Calculated properties

Calculations on Ru thermal ALD on Ru(0001) with RuF5 as the precursor and (CH3)2NNH2 as the co-reactant (doses: 10 Pa for 2 s then 100 Pa for 10 s, with 5 s purges) with a mean-field microkinetic model on RPBE//rev-vdW-DF2 (worse than guessing on published processes) (remark: this model missed its lab check; no growth of Ru; that may be false, as this functional puts deposition too far uphill) yield a net growth per cycle of ruthenium at a deposition temperature of 100 °C of 0.00 atoms/nm², a net growth per cycle of ruthenium at a deposition temperature of 200 °C of 0.00 atoms/nm², a net growth per cycle of ruthenium at a deposition temperature of 300 °C of 0.00 atoms/nm² and a net growth per cycle of ruthenium at a deposition temperature of 400 °C of 0.00 atoms/nm².